{"formula": "HfO2", "sg": "Pca21", "case": "Y on Hf's site next to interstitial H, charge -2, C1 symmetry, local vibrational mode: the 2nd highest of 3", "xc": "RPBE at r2SCAN's lattice", "harmonic wavenumber (96-site cell, one k-point) [cm-1]": 1244}
{"formula": "OH-terminated a-SiO2, 4.1 OH/nm²", "case": "etch step (*O)2Si(OH)2 + HF(g) + NH3(g) → (*O)SiF(OH)2 + *OH + NH3(g) (HF breaking the Si-O back bond, with NH3 as the proton's relay), Si site, starting Si-O bonds (Å): 1.60, 1.63, 1.64, 1.64, cell 1.45 nm²", "xc": "rev-vdW-DF2//r2SCAN+rVV10", "remark": "not checked against measurements; a better way to the gas may need less; one patch of a glass that a learned potential made; one site of one small amorphous model; the surface is metastable, as it has a lower form", "desorption energy of the gaseous product [eV]": 0.70}